With r²SCAN, we obtain for Br5K3NNa3O2 in Cm, No. 8 a highest vibration at Γ, without the longitudinal shift of 1356 cm⁻¹, a frequency of the strongest infrared line of 1276 cm⁻¹, a share of the strongest infrared line in the strength of all of 48 %, a strength of the strongest infrared line of 1055 km/mol per formula unit and a strength per volume of all the infrared lines of 5.86 km/mol per Å³.
Calculations on K2Pb2S3 in I213 with r²SCAN yield a highest vibration at Γ, without the longitudinal shift of 292 cm⁻¹, a frequency of the strongest infrared line of 210 cm⁻¹, a share of the strongest infrared line in the strength of all of 52 %, a strength of the strongest infrared line of 1319 km/mol per formula unit and a strength per volume of all the infrared lines of 11.38 km/mol per Å³.